Computed values

orthorhombic NiScAlO$_{4}$ (space group #74) was studied in r2SCAN+U (remark: without LO-TO splitting), where its ω$_{max}$(Γ) equals 740 1/cm.
Within r2SCAN+rVV10, tetragonal AgMg$_{2}$AlSe$_{4}$ (space group #121) is found to have an ω$_{max}$ of 386 1/cm, an ω$_{LO}$,max at Γ of 386 1/cm, an average phonon frequency of 183 1/cm, a Debye temperature from the mean lattice vibrational frequency of 351 K, a largest frequency gap in the phonon band structure of 63 1/cm and an E$_{ZPE}$ of 34.1 meV per atom.
Within r2SCAN, rhombohedral La$_{3}$Mg$_{2}$Sb$_{3}$O$_{14}$ (space group #166) is found to have an E$_{hull}$ of 7 meV per atom, a cohesive energy of 5.52 eV atom⁻¹, a theoretical density of 6.08 g/cm3 and a formation enthalpy with spin-orbit coupling of -2.670 eV atom⁻¹.
cubic PtHg$_{4}$ (space group #229) was studied in HSE06 + spin-orbit coupling, where its 300 K intrinsic carrier concentration equals 5.6e+20 per cm³, its 600 K intrinsic carrier concentration equals 5.8e+20 per cm³ and its 900 K intrinsic carrier concentration equals 6.3e+20 per cm³.
Within r2SCAN, cubic La$_{2}$Y$_{2}$Rh$_{3}$ (space group #199) is found to have an energy of the highest-frequency phonon mode of 22 meV.
Within r2SCAN, monoclinic WO$_{3}$ (space group #14) is found to have a W phonon band center of 204 1/cm and an O phonon band center of 472 1/cm.
Within r2SCAN, BaIrF6 (space group R-3) is found to have a Ba RMS displacement per axis at 0 K of 0.039 Å, an Ir RMS displacement per axis at 0 K of 0.031 Å and a F RMS displacement per axis at 0 K of 0.065 Å.
Within r2SCAN+rVV10 and r2SCAN, α-HIO$_{3}$ is found to have a highest electromechanical coupling k² in the thickness-shear mode of 20.2 %, a highest e$_{31}$,f under substrate clamping of 0.72 C m⁻² and a highest piezoelectric harvester figure of merit of 6.1 GPa.
Electrons in Si7C (space group P-43m) was studied in r2SCAN + spin-orbit coupling (remark: The undoped crystal's own electrons and holes change the coefficient by 10 μV/K or more up to 10¹⁹ per cm³ at 300 K, up to 10²⁰ at 600 K and up to 10²⁰ at 900 K, and the second set's often at heavier doping and lower temperature too. Those values, of which some even have their sign reversed, hang on the overlap, and on giving electrons and holes the same relaxation time. r2SCAN can close a real gap. HSE06 gives these bands a gap of 0.20 eV), where its thermopower S with 1e+18 carriers/cm³ at 600 K equals 49 μV K⁻¹, its thermopower S with 1e+19 carriers/cm³ at 600 K equals 42 μV K⁻¹, its thermopower S with 1e+20 carriers/cm³ at 600 K equals -32 μV K⁻¹ and its thermopower S with 1e+21 carriers/cm³ at 600 K equals -53 μV K⁻¹.
Holes in orthorhombic Au$_{3}$NbTe$_{2}$Se$_{2}$ (space group #35) was studied in HSE06 + spin-orbit coupling, where its thermopower S with 1e+18 carriers/cm³ at 900 K equals 559 μV K⁻¹, its thermopower S with 1e+19 carriers/cm³ at 900 K equals 366 μV K⁻¹, its thermopower S with 1e+20 carriers/cm³ at 900 K equals 204 μV K⁻¹ and its thermopower S with 1e+21 carriers/cm³ at 900 K equals 108 μV K⁻¹.
Holes in orthorhombic Na$_{2}$Zn$_{2}$Si$_{2}$O$_{7}$ (space group #40) was studied in r2SCAN + spin-orbit coupling, where its thermopower S with 1e+18 carriers/cm³ at 900 K equals 833 μV K⁻¹, its thermopower S with 1e+19 carriers/cm³ at 900 K equals 634 μV K⁻¹, its thermopower S with 1e+20 carriers/cm³ at 900 K equals 436 μV K⁻¹ and its thermopower S with 1e+21 carriers/cm³ at 900 K equals 237 μV K⁻¹.
rhombohedral SrTi(BO$_{3}$)$_{2}$ (space group #148) was studied in r2SCAN, where its Sr RMS displacement per axis at 298 K equals 0.094 Å, its Ti RMS displacement per axis at 298 K equals 0.070 Å, its B RMS displacement per axis at 298 K equals 0.076 Å and its O RMS displacement per axis at 298 K equals 0.092 Å.